Simulation summary

| compound | space group | case | theory | remark | result | experimental value |
|---|---|---|---|---|---|---|
| SnPbAuI7 | P1 | - | r²SCAN | - | average volume per atom 40.8 Å3/atom | - |
| TiWAu | P-3m1 | - | PET-OMAD-S (machine-learned potential) | - | GH 47.03 GPa; E_Hill 130.4 GPa; C11 325.5 GPa; C12 177.7 GPa; C13 112.2 GPa; C33 283.4 GPa | - |
| ordered MoS1.75Te0.25 | R3m | - | r²SCAN+SOC | - | average volume per atom 19.3 Å3/atom | - |
| LiMoOsAl | F-43m | +2.4% biaxial strain in the (001) plane, other dimensions held | PET-OMat-S (machine-learned potential) | without LO-TO splitting | highest-frequency Γ mode without LO–TO splitting 438 1/cm | - |
| ScGaO3 | C2/m | - | SevenNet-0+D3(BJ) (machine-learned potential) | without LO-TO splitting | highest-frequency Γ mode without LO–TO splitting 684 1/cm | - |
| MoRu3Ge2 | P4/mmm | - | HSE | - | heat of formation -0.26 eV atom⁻¹ | - |
| Ca2CdIBr5 | Cm | - | SevenNet-l3i5+D3(BJ) (machine-learned potential) | - | heat of formation -1.84 eV atom⁻¹ | - |
| ordered Mg0.5Cd0.5O | R-3m | biaxial ε∥ = +1%, (0001) plane | r²SCAN | - | ε⊥ (normal to the (0001) plane) -0.672 % | - |
| 3R-tungsten disulfide | R3m | +2.4% [11-20]/[1-100] shear strain | HSEsol | - | calculated direct gap Eg,dir 2.411 eV | unstrained WS2 (3R, R3m): smallest direct gap = 2.06 eV (77 K, A exciton transition energy, exciton binding not added) |
| L12 VRh3 | - | - | PBEsol+DMFT | - | largest persistent d-electron local moment in the paramagnet 0.138 μ_B; largest equal-time local magnetic moment of any d shell 1.858 μ_B; mass enhancement factor 1.203 | - |
| Ti2Nb2C3 | I4/mmm | - | PET-OMat-S (machine-learned potential) | - | GH 128.4 GPa; E_Hill 320.6 GPa; C11 460.3 GPa; C12 124.0 GPa; C13 104.5 GPa; C33 344.8 GPa | - |
| ilmenite magnesium titanate | - | [1-100] axis strained uniaxially by -3.6% | N12 | - | average high-frequency dielectric constant 4.670; static refractive index n(0) averaged over directions 2.161 | unstrained MgTiO3 (geikielite (hexagonal), R-3): refractive index = 2.19 (mean index) |
| LiAgAl2Se4 | I-4 | - | MGGAC | - | effective mass of electrons 0.26 m_0 | - |
| MgCdHg2S4 | I-42m | - | SOGGA11 | without LO-TO splitting | highest-frequency Γ mode without LO–TO splitting 289 1/cm | - |
| antiperovskite Sc3BPb | - | - | PET-OMAD-S (machine-learned potential) | - | polycrystalline longitudinal sound velocity 5.383 km s⁻¹; aggregate shear-wave velocity VS 3.402 km s⁻¹; Debye temperature from elastic constants 411.7 K | - |
| Bi3SbO2S4 | Cm | - | BEEF-vdW | - | average volume per atom 23.6 Å3/atom | - |